{"compound": "C12H6N2O2S", "space_group": "P2_1/c", "system": "under 4 GPa", "method": "r2SCAN+D3(BJ)", "m_e* [m₀]": 3.49}
{"compound": "Al5Ir4", "space_group": "P-1", "method": "BEEF-vdW", "atomic volume [Å³ per atom]": 15}
{"compound": "Al7NiRh2Cu4", "space_group": "C2/m", "method": "PBEsol", "elastic-constant Debye temperature T_D [K]": 453.5}
{"compound": "InNi2PdSb", "space_group": "P3m1", "system": "under biaxial strain of +2% in the (0001) plane", "method": "BEEF-vdW", "atomic volume [Å³ per atom]": 18}